Simulation summary

1. Sr2NiH4 in Pmmn: r2SCAN meta-GGA electrons per atom (filled shells, Ni 3d) 9.1, band centre from the valence band top (filled shells, Ni 3d) -1.25 eV, electrons per atom (filled shells, H 1s) 1.5, band centre from the valence band top (filled shells, H 1s) -4.40 eV
2. LaRhPN in P4/nmm: r2SCAN meta-GGA electrons per atom (filled shells, La 5d) 1.8, band centre from the Fermi level (filled shells, La 5d) -3.64 eV, electrons per atom (filled shells, La 4f) 0.2, band centre from the Fermi level (filled shells, La 4f) -2.70 eV, electrons per atom (filled shells, Rh 4d) 8.3, band centre from the Fermi level (filled shells, Rh 4d) -3.93 eV
3. Au2 La2 Ni15 in No. 166: r2SCAN meta-GGA electrons per atom (filled shells, Au 5d) 9.6, band centre from the Fermi level (filled shells, Au 5d) -5.37 eV
4. Sr3V2O3S4 in P63: r2SCAN meta-GGA electrons per atom (filled shells, V 3d) 3.3, band centre from the valence band top (filled shells, V 3d) -3.59 eV, electrons per atom (filled shells, O 2p) 4.9, band centre from the valence band top (filled shells, O 2p) -4.73 eV, electrons per atom (filled shells, S 3p) 5.0, band centre from the valence band top (filled shells, S 3p) -2.85 eV
5. columbite-type NiV2O6 in Pbcn: r²SCAN+U electrons per atom (filled shells, Ni 3d) 8.1, band centre from the valence band top (filled shells, Ni 3d) -2.65 eV, electrons per atom (filled shells, V 3d) 2.8, band centre from the valence band top (filled shells, V 3d) -3.61 eV, electrons per atom (filled shells, O 2p) 4.8, band centre from the valence band top (filled shells, O 2p) -2.90 eV
6. gadolinium orthogallate in No. 167: r2SCAN meta-GGA electrons per atom (filled shells, Ga 4p) 0.7, band centre from the valence band top (filled shells, Ga 4p) -3.56 eV, electrons per atom (filled shells, O 2p) 4.9, band centre from the valence band top (filled shells, O 2p) -1.91 eV
7. Ba1 Bi2 Cd1 Cs2 in No. 26: r²SCAN+rVV10 electrons per atom (filled shells, Bi 6s) 1.8, band centre from the valence band top (filled shells, Bi 6s) -9.87 eV, electrons per atom (filled shells, Bi 6p) 4.7, band centre from the valence band top (filled shells, Bi 6p) -1.11 eV
8. Ce1 La1 Rb2 Se4 in No. 10: r²SCAN+rVV10 electrons per atom (filled shells, Rb 4p) 6.0, band centre from the valence band top (filled shells, Rb 4p) -11.57 eV, electrons per atom (filled shells, La 5d) 1.7, electrons per atom (filled shells, La 4f) 0.2, band centre from the valence band top (filled shells, La 4f) -2.04 eV, electrons per atom (filled shells, Ce 5d) 1.7
9. C15H13N3 in P-1: r²SCAN+rVV10 electrons per atom (filled shells, C 2p) 2.8, band centre from the valence band top (filled shells, C 2p) -4.96 eV, electrons per atom (filled shells, H 1s) 0.7, band centre from the valence band top (filled shells, H 1s) -5.71 eV, electrons per atom (filled shells, N 2p) 3.6, band centre from the valence band top (filled shells, N 2p) -4.43 eV
10. Ge1 La1 Pd2 in No. 62: r2SCAN meta-GGA electrons per atom (filled shells, La 5d) 2.0, band centre from the Fermi level (filled shells, La 5d) -2.81 eV, electrons per atom (filled shells, La 4f) 0.2, band centre from the Fermi level (filled shells, La 4f) -2.39 eV, electrons per atom (filled shells, Pd 4d) 9.2, band centre from the Fermi level (filled shells, Pd 4d) -3.43 eV
11. La1 Sn1 Y2 in No. 63: r2SCAN meta-GGA electrons per atom (filled shells, Sn 5s) 1.4, band centre from the Fermi level (filled shells, Sn 5s) -7.20 eV, electrons per atom (filled shells, Sn 5p) 3.2, band centre from the Fermi level (filled shells, Sn 5p) -1.81 eV
12. Cu1 F1 S2 in No. 20: r²SCAN+rVV10 electrons per atom (filled shells, Cu 3d) 9.5, band centre from the Fermi level (filled shells, Cu 3d) -2.54 eV, electrons per atom (filled shells, S 3p) 4.0, band centre from the Fermi level (filled shells, S 3p) -4.22 eV, electrons per atom (filled shells, F 2p) 5.7, band centre from the Fermi level (filled shells, F 2p) -4.44 eV
13. Au3 La1 Pd2 in No. 44: r2SCAN meta-GGA electrons per atom (filled shells, La 5d) 2.1, band centre from the Fermi level (filled shells, La 5d) -3.35 eV, electrons per atom (filled shells, La 4f) 0.2, band centre from the Fermi level (filled shells, La 4f) -2.65 eV, electrons per atom (filled shells, Pd 4d) 9.4, band centre from the Fermi level (filled shells, Pd 4d) -2.67 eV
14. C6H6ClN3 in P21/c: r²SCAN+rVV10 electrons per atom (filled shells, Cl 3p) 5.7, band centre from the valence band top (filled shells, Cl 3p) -0.66 eV
15. In12 La3 Zr1 in No. 123: r2SCAN meta-GGA electrons per atom (filled shells, La 5d) 2.5, band centre from the Fermi level (filled shells, La 5d) -2.11 eV, electrons per atom (filled shells, La 4f) 0.1, band centre from the Fermi level (filled shells, La 4f) -1.11 eV, electrons per atom (filled shells, Zr 4d) 3.2, band centre from the Fermi level (filled shells, Zr 4d) -1.90 eV
16. Co1 La1 Mg1 Y2 in No. 123: r2SCAN meta-GGA electrons per atom (filled shells, Co 3d) 8.0, band centre from the Fermi level (filled shells, Co 3d) -1.98 eV
17. As1 O4 Sb1 in No. 11: r²SCAN+rVV10 electrons per atom (filled shells, Sb 5s) 1.6, band centre from the valence band top (filled shells, Sb 5s) -5.51 eV, electrons per atom (filled shells, Sb 5p) 1.4, band centre from the valence band top (filled shells, Sb 5p) -3.92 eV, electrons per atom (filled shells, As 4s) 0.5, band centre from the valence band top (filled shells, As 4s) -9.28 eV
18. AgCu(SeO4)2 in P-1: r²SCAN+U electrons per atom (filled shells, O 2p) 4.9, band centre from the valence band top (filled shells, O 2p) -3.23 eV
19. Hf2 N1 Ti1 Zr1 in No. 123: r2SCAN meta-GGA electrons per atom (filled shells, Hf 5d) 2.9, band centre from the Fermi level (filled shells, Hf 5d) -1.85 eV, electrons per atom (filled shells, Zr 4d) 3.0, band centre from the Fermi level (filled shells, Zr 4d) -1.71 eV, electrons per atom (filled shells, Ti 3d) 2.7, band centre from the Fermi level (filled shells, Ti 3d) -0.90 eV
20. Ga4 Sc4 Y5 in No. 87: r2SCAN meta-GGA electrons per atom (filled shells, Ga 4p) 2.8, band centre from the Fermi level (filled shells, Ga 4p) -1.70 eV
21. Lu1 O3 Ti1 in No. 9: r²SCAN+U electrons per atom (filled shells, O 2p) 5.0, band centre from the valence band top (filled shells, O 2p) -5.23 eV
22. O1 Os1 P1 Pr1 in No. 129: r2SCAN meta-GGA electrons per atom (filled shells, Pr 5d) 1.5, band centre from the Fermi level (filled shells, Pr 5d) -4.08 eV, electrons per atom (filled shells, Os 5d) 7.2, band centre from the Fermi level (filled shells, Os 5d) -2.95 eV, electrons per atom (filled shells, P 3p) 3.5, band centre from the Fermi level (filled shells, P 3p) -4.64 eV
23. C11H11ClN4O2 in No. 9: r²SCAN+rVV10 electrons per atom (filled shells, N 2p) 3.6, band centre from the valence band top (filled shells, N 2p) -5.28 eV, electrons per atom (filled shells, Cl 3p) 5.1, band centre from the valence band top (filled shells, Cl 3p) -3.49 eV
24. Co3 Ga16 Ho4 in No. 123: r2SCAN meta-GGA electrons per atom (filled shells, Ho 5d) 2.5, band centre from the Fermi level (filled shells, Ho 5d) -2.98 eV, electrons per atom (filled shells, Co 3d) 8.0, band centre from the Fermi level (filled shells, Co 3d) -1.72 eV, electrons per atom (filled shells, Ga 4s) 1.0, band centre from the Fermi level (filled shells, Ga 4s) -6.61 eV
25. Cl8 Pu1 Sn2 Tl1 in No. 2: r²SCAN+U electrons per atom (filled shells, Sn 5s) 1.9, band centre from the valence band top (filled shells, Sn 5s) -4.67 eV, electrons per atom (filled shells, Sn 5p) 1.3, electrons per atom (filled shells, Cl 3p) 5.4, band centre from the valence band top (filled shells, Cl 3p) -2.60 eV
26. Ba2 Sb3 in No. 71: r²SCAN+rVV10 electrons per atom (filled shells, Ba 5p) 6.0, band centre from the Fermi level (filled shells, Ba 5p) -13.74 eV, electrons per atom (filled shells, Sb 5s) 1.8, band centre from the Fermi level (filled shells, Sb 5s) -8.88 eV, electrons per atom (filled shells, Sb 5p) 4.0, band centre from the Fermi level (filled shells, Sb 5p) -2.17 eV
27. LaNi3AuGa in P2/m: r2SCAN meta-GGA electrons per atom (filled shells, La 5d) 2.3, band centre from the Fermi level (filled shells, La 5d) -3.01 eV, electrons per atom (filled shells, La 4f) 0.2, band centre from the Fermi level (filled shells, La 4f) -2.10 eV, electrons per atom (filled shells, Ni 3d) 8.9, band centre from the Fermi level (filled shells, Ni 3d) -1.77 eV
28. Ga3 Rh1 in No. 63: r2SCAN meta-GGA electrons per atom (filled shells, Rh 4d) 8.4, band centre from the Fermi level (filled shells, Rh 4d) -3.00 eV, electrons per atom (filled shells, Ga 4s) 1.1, band centre from the Fermi level (filled shells, Ga 4s) -6.33 eV, electrons per atom (filled shells, Ga 4p) 1.9, band centre from the Fermi level (filled shells, Ga 4p) -4.18 eV
29. C12H10Cl2CuN2O5 in No. 2: r²SCAN+rVV10 electrons per atom (filled shells, N 2p) 3.5, band centre from the valence band top (filled shells, N 2p) -5.13 eV, electrons per atom (filled shells, H 1s) 0.5, band centre from the valence band top (filled shells, H 1s) -6.71 eV, electrons per atom (filled shells, Cu 3d) 9.3, band centre from the valence band top (filled shells, Cu 3d) -2.23 eV
30. TlY3O6 in R-3: r2SCAN meta-GGA electrons per atom (filled shells, O 2p) 4.9, band centre from the valence band top (filled shells, O 2p) -1.67 eV
31. Eu1 Na1 Pd2 Sn4 in No. 38: r2SCAN meta-GGA electrons per atom (filled shells, Eu 5d) 1.8, band centre from the Fermi level (filled shells, Eu 5d) -3.25 eV, electrons per atom (filled shells, Eu 4f) 6.9, band centre from the Fermi level (filled shells, Eu 4f) -0.37 eV, electrons per atom (filled shells, Pd 4d) 9.3, band centre from the Fermi level (filled shells, Pd 4d) -3.43 eV
32. Br1 H1 K1 O1 Rb1 in No. 11: r²SCAN+rVV10 electrons per atom (filled shells, Rb 4p) 6.0, band centre from the valence band top (filled shells, Rb 4p) -9.34 eV, electrons per atom (filled shells, K 3p) 6.0, band centre from the valence band top (filled shells, K 3p) -11.62 eV, electrons per atom (filled shells, O 2p) 5.3, band centre from the valence band top (filled shells, O 2p) -0.97 eV